Computed values

| Crystal | Symmetry | Method | Result |
|---|---|---|---|
| Cu₂InGaSeS₃ | P1 | HSE06 with spin-orbit coupling where it matters, at 300 K | valence-band DOS effective mass m_d* from HSE06 1.16 mₑ |
| Cu2MgSiTe2S2 | C2 | r2SCAN | B_0 64 GPa |